Computed values

[r2SCAN+rVV10] InAl5N5As (space group Cm) (remark: doubtful: it includes the strain energy of another functional's geometry): formation energy referenced to the P31m phases of In6N5As and Al6N5As = 45.89 meV atom⁻¹
[r2SCAN+rVV10] In4Al2N5As (space group Cm) (remark: doubtful: it includes the strain energy of another functional's geometry): formation energy referenced to the P31m phases of In6N5As and Al6N5As = 31.97 meV atom⁻¹